Computed values

| compound | space group | case | theory | result |
|---|---|---|---|---|
| w-AlN | - | uniaxially strained by -1% along [0001] | MEAM (force field) | ΔE vs. the undeformed cell 0.776 meV per atom; uniaxial stress (tension positive) -2.336 GPa |
| GeSi2N4 | P21/m | -1.5% biaxial strain in the (001) plane | PET-OMat-S (machine-learned potential) | ΔE vs. the undeformed cell 6.372 meV per atom; half-trace of the in-plane stress tensor (compression negative) -6.215 GPa |